DFT results

compound; space group; case; functional; remark; result; experimental value
AgBiCr2O6; Imm2; -; r2SCAN meta-GGA; -; cell volume per atom 10.8 Å³/atom; -
KTlZnCl4; No. 11; -; r²SCAN+rVV10; -; E_form -1.65 eV/atom; -
LiCoSeCl; P4/nmm; double counting: following, kelvin: 600; PBEsol+DMFT at 600 K, paramagnetic; -; "DMFT bandgap Eg in the PM phase 0.0 eV; DMFT mass enhancement 1/Z 1.5; Sommerfeld constant per formula unit calculated within DMFT 10.9 mJ/(mol K²); max. long-lived local moment mz (DMFT, PM phase) 0.4 μ_B; largest single-axis instantaneous local moment from dynamical mean-field theory 1.58 μ_B"; -
CaBi2Te2S2; No. 166; -; rev-vdW-DF2; -; E_form -0.85 eV/atom; -
zeta-Nb4C3; -; -; r2SCAN meta-GGA; -; E_form -0.65 eV/atom; -
La2TeI4; C2/c; no spin; r²SCAN+D4; -; E_form -1.78 eV/atom; -
NiFeIO6; No. 102; -; r²SCAN+U; -; "largest site-resolved magnetic moment 4.00 μ_B; volume magnetization μ0M 0.36 T; energetic preference for ferromagnetism over the lowest-lying alternative ordering -41 meV per magnetic atom"; -
GeBr2Cl; No. 12; -; r²SCAN+D4; -; "density 3.27 g cm⁻³; E_hull (compound itself excluded from the hull) 4 meV/atom"; -
SmAgPb; No. 186; -; DFT (PBE); -; "density 9.86 g cm⁻³; N(EF) 0.16 per eV per atom"; -
Li3BeF5; P21; -; r2SCAN meta-GGA; -; "density 2.23 g cm⁻³; cohesive energy 4.68 eV/atom"; -
ScIrGe; No. 62; -; DFT (PBE); -; E_form -0.94 eV/atom; -
Co3Fe2Cl12; No. 162; -; r²SCAN+U; -; "largest site-resolved magnetic moment 4.06 μ_B; volume magnetization μ0M 0.03 T; energetic preference for ferromagnetism over the lowest-lying alternative ordering -1 meV per magnetic atom"; -
CaMgAsH; No. 156; -; DFT (PBE); -; magnetization M 0.00 μB per atom; -
alpha-BiFeO3; -; -; r²SCAN+U; -; "shear modulus of elasticity 44.7 GPa; Young's modulus 118 GPa"; -
CrF2; Immm; -; r²SCAN+U; -; E_form -2.63 eV/atom; CrF2 (P21/c): formation enthalpy -2.694 eV/atom (298 K)
Rb3YCl6; No. 167; -; r2SCAN meta-GGA; -; optical dielectric constant calculated with r2SCAN 2.31; -
Ge2RuI6; C2/m; -; HSE06 hybrid DFT; -; computed bandgap 1.26 eV; -
ScHSe; No. 187; -; r²SCAN+rVV10; -; cell volume per atom 13.8 Å³/atom; -
MnPt; No. 123; transition: Néel; r²SCAN linear response, mean field; -; Néel temperature in the mean-field approximation (linear response) 1145 K; -
K3Li2Be6F17; R-3; -; r²SCAN+rVV10; -; "density 2.28 g cm⁻³; E_hull (compound itself excluded from the hull) 57 meV/atom; cohesive energy 4.95 eV/atom"; -
NaFe(PO4)(OH); No. 2; -; r²SCAN+U; -; magnetization M 0.00 μB per atom; -
Bi2Sc2Hf3S12; No. 1; -; r²SCAN+rVV10; -; cell volume per atom 23.3 Å³/atom; -
Sr3Ir2O9; R-3m; -; r2SCAN meta-GGA; -; "density 7.43 g cm⁻³; E_hull (compound itself excluded from the hull) -23 meV/atom; cohesive energy 5.11 eV/atom"; -
ScZrAl4; No. 186; -; r2SCAN meta-GGA; -; "density 3.81 g cm⁻³; E_hull (compound itself excluded from the hull) 11 meV/atom; cohesive energy 4.57 eV/atom; N(EF) 0.42 per eV per atom"; -
Rb3Cr(O2)4; I-42m; -; r2SCAN meta-GGA; the magnetic order is undecided; "largest site-resolved magnetic moment 1.06 μ_B; volume magnetization μ0M 0.06 T; energetic preference for ferromagnetism over the lowest-lying alternative ordering 0.0 meV per magnetic atom"; -
MoO(PO4); No. 85; -; r2SCAN meta-GGA; -; E_form -2.23 eV/atom; -
SrCe4O9; I-4; -; r2SCAN meta-GGA; -; cell volume per atom 14.8 Å³/atom; -
LaBiF8; No. 66; -; HSE06 hybrid DFT; -; computed bandgap 4.13 eV; -
RaFeO3; No. 15; -; r²SCAN+U; -; computed direct band gap 1.19 eV; -
BaSrCuNbO6; F-43m; -; r2SCAN meta-GGA; -; E_form -2.54 eV/atom; -
CaMoO3; R-3c; -; r2SCAN meta-GGA; -; magnetization M 0.00 μB per atom; -
RuTcI4Cl2; No. 12; -; HSE06+D3; -; density 5.53 g cm⁻³; -